{"formula": "Ba3Pd4Zn4", "sg": "I-42m", "case": "Au substituting for Zn, 1 in 12", "xc": "DFT-PBEsol", "D(E) averaged from about 0.4 eV below to about 0.4 eV above EF [states/eV per atom]": 0.548}